Simulation summary

Calculations on ordered HgSe0.125Te0.875 (Pmm2, No. 25) (ε_biax = +2.4% in the (001) plane, all other strains zero) with Stillinger-Weber (force field) yield a strain energy of 10.70 meV/atom and an average in-plane normal stress (+ tensile, − compressive) of 2.077 GPa.

Calculations on Mg2ZnHgSe4 (Cm) (+1% uniaxial strain along [100]) with MACE-MPA-0 (machine-learned potential) yield a strain energy of 0.525 meV/atom and an axial stress under uniaxial loading (tensile positive) of 0.620 GPa.